DFT results

Task: estimate the SevenNet-l3i5 (machine-learned potential) result for tetragonal Ag1 Ti1 (110) (space group P4/nmm) (4.0 Å thick).
Answer: surface formation energy 1.19 J/m2

Q: What does HSE06 give for the (010) surface of SnGeSi4 (space group Imm2) (6.1 Å film, hydrogen-capped)?
A: The E_vac − E_VBM is 5.01 eV.

Q: What does PBE+D3(BJ) give for a N(O) center (next to 3 Cd and 1 Sn) in monoclinic cadmium metastannate (space group C2/m) (with 16.7% nitrogen)?
A: The total spin moment ms of the cell is 1 Bohr magnetons and the maximum local spin moment is 0.294 Bohr magnetons.

Q: What does MACE-MPA-0 (machine-learned potential) give for orthorhombic Mo2 Ta1 (space group Cmcm)?
A: The arithmetic mean of the Voigt and Reuss shear moduli is 108.8 GPa and the E_Hill is 291.6 GPa.

Task: estimate the SevenNet-l3i5 (machine-learned potential) result for trigonal Mo1 N2 Ta1 (space group P-3m1) (remark: without LO-TO splitting).
Answer: maximum zone-center phonon frequency (no LO-TO splitting) 368 cm⁻¹

Task: estimate the LDA result for the (010) surface of SnGeN2 (space group Ima2) (3.9 Å film).
Answer: E_vac − E_VBM 5.24 eV

Q: What does BLYP give for a (100) film of ZrO2 (about 9 Å thick, with Sn for the outermost Zr)?
A: The electron affinity χ is 5.06 eV.

Task: estimate the PBE+D3(BJ) result for a neutral Ga vacancy in Ga3PO7 (space group R3m) (33-atom cell, from the pure elements) (remark: doubtful: it includes the strain energy of another functional's geometry).
Answer: defect formation energy 9.62 eV

Q: What does PBE give for rhombohedral iron(III) sulfide (0001) (space group R-3c) (11.7 Å thick) (remark: doubtful)?
A: The density of states N(E) averaged over approximately EF ± 0.4 eV is 0.925 states/eV per atom.

Task: estimate the PBEsol result for hexagonal molybdenum monocarbide (10-10) (space group P63/mmc) (5.0 Å thick).
Answer: density of states N(E) averaged over approximately EF ± 0.2 eV 0.730 states/eV per atom

Task: estimate the PBE result for S substituting for N (next to 2 Hf and 4 Ti) in Hf3TiC2N2 (space group P4mm) (1 in 8).
Answer: substitutional energy 1.12 eV

Q: What does vdW-DF2 give for HfGeO4 (space group Cmmm)?
A: The theoretical minimum direct band gap is 1.521 eV.

Q: What does LDA give for cubic nickel (001) (space group Fm-3m) (8.7 Å thick)?
A: The density of states N(E) averaged over approximately EF ± 0.2 eV is 1.739 states/eV per atom, the spin polarization near the Fermi level is -78.14 % and the maximum local spin moment is 0.729 Bohr magnetons.

Task: estimate the PBE result for trigonal Al1 C1 Ta1 Ti1 (11-20) (space group P-3m1) (7.7 Å thick).
Answer: avg. NN distance rNN 2.261 Å, slab thickness d between the centres of the outermost atoms 6.177 Å and minimum nearest-neighbour distance 2.015 Å

Q: What does PBE give for a Ni(Au) center (next to 12 Au) in cubic Au7 Cu1 (space group Fm-3m) (with 14.3% nickel)?
A: The lattice parameter a is 8.060 Å, the average nearest-neighbor distance at the 12-coordinate dopant site is 2.850 Å and the change in average atomic volume is -5.525 %.

Q: What does PBE give for YSc7N8 (space group R-3m)?
A: The E_form is -1.87 eV atom⁻¹.

Q: What does PBE give for hexagonal Ge1 Mn1 Nb1 (10-10) (space group P-62m) (11.0 Å thick) (remark: doubtful: it includes the strain energy of another functional's geometry)?
A: The surface formation energy is 2.17 J/m2.

Q: What does LDA give for tetragonal Co1 Ni2 Si6 (100) (space group I4/mmm) (3.8 Å thick)?
A: The workfunction is 4.78 eV.

Q: What does PBE give for monoclinic ordered In0.5Ga0.5Se0.5Te0.5 (space group C2)?
A: The minimum nearest-neighbour distance is 2.483 Å.

Q: What does HSE06 give for monoclinic Ge1 Si1 Sn1 (001) (space group C2/m) (16.0 Å thick hydrogen-passivated film)?
A: The theoretical minimum direct band gap is 1.399 eV.

Task: estimate the r2SCAN+D4 result for a Sb(S) center in trigonal ordered GaTe0.5Se0.25S0.25 (space group P3m1) (1 of 4 replaced) (remark: doubtful).
Answer: total spin moment ms of the cell 0.201 Bohr magnetons and maximum local spin moment 0.036 Bohr magnetons

Q: What does PBE give for a free-standing 2D crystal of ordered Zr0.5Ti0.5Te1.75Se0.25?
A: The theoretical VBM–CBM gap is 0.00 eV.

Q: What does r2SCAN give for monoclinic K2 Na1 Nb2 O9 Ta1 (space group Pm)?
A: The mean K–neighbor distance (12 nearest neighbors) is 2.833 Å and the mean Na–neighbor distance (12 nearest neighbors) is 2.820 Å.

Q: What does HSE06 give for tetragonal F2 H1 In1 (space group P4/mmm)?
A: The theoretical largest Eg near the Fermi energy is 2.398 eV and the theoretical energy of the lowest unoccupied state relative to the highest occupied state is 2.398 eV.